Simulation summary

Compound	Space group	Theory	Axial thermal expansivity (1/c)(dc/dT) at 300 K from an ML potential [ppm/K]
tetragonal Sc$_5$SiS$_4$	I4/m, No. 87	a learned potential, quasi-harmonic to first order, on a structure that the potential relaxed and DFT didn't	11.3